DFT results

## VPd2NiGe2 (P21/m), (001) surface, 14.4 Å film
r²SCAN results
surface energy: 1.51 J/m2

## BrLiO$_2$Po(001) surface (No. 11), 14.3 Å film
r²SCAN results
surface energy: 0.83 J/m2

## trigonal dilithium hexafluorozirconate(10-11) surface, 6.3 Å film
r²SCAN results
surface energy: 0.43 J/m2

## FeLiN(100) surface (No. 31), 4.3 Å film
MACE-MPA-0 (machine-learned potential) results
surface energy: 1.26 J/m2

## Pd$_4$RuSc$_5$(110) surface (No. 123), 9.1 Å film
vdW-DF-C09 results
remark: doubtful: it includes the strain energy of another functional's geometry
surface energy: 1.79 J/m2

## YB2C (Pbam), (100) surface, 13.4 Å film
HSE12s results
remark: doubtful: it includes the strain energy of another functional's geometry
surface energy: 2.59 J/m2

## CrGa2Sb2 (Ibam), (010) surface, 11.7 Å film
HSE results
remark: doubtful: it includes the strain energy of another functional's geometry
surface energy: 0.27 J/m2

## Ga$_2$NP(110) surface (No. 26), 15.2 Å film
PET-OMAD-S (machine-learned potential) results
surface energy: 0.74 J/m2

## CaMgP(100) surface (No. 139), 6.1 Å film
r2SCAN+D4 results
surface energy: 1.11 J/m2

## Ta$_2$Ti$_2$Zn(001) surface (No. 69), 11.0 Å film
SOGGA results
remark: doubtful: it includes the strain energy of another functional's geometry
surface energy: 2.54 J/m2

## FePt2 (I4/mmm), (001) surface, 11.3 Å film
r²SCAN results
surface energy: 1.59 J/m2

## BaCaNi(010) surface (No. 11), 8.3 Å film
PET-OMat-S (machine-learned potential) results
surface energy: 0.42 J/m2

## MoV$_{10}$(001) surface (No. 12), 5.6 Å film
HISS results
remark: doubtful: it includes the strain energy of another functional's geometry
surface energy: 3.10 J/m2

## Tl2PtCl6 (Fm-3m), (111) surface, 16.8 Å film
GGA-PBEsol results
surface energy: 0.06 J/m2

## NiPd$_2$Sb$_6$(11-20) surface (No. 162), 13.2 Å film
HSE results
remark: doubtful: it includes the strain energy of another functional's geometry
surface energy: 0.70 J/m2

## CeSi2 (I41/amd), (110) surface, 7.1 Å film
BEEF-vdW results
remark: doubtful: it includes the strain energy of another functional's geometry
surface energy: 1.06 J/m2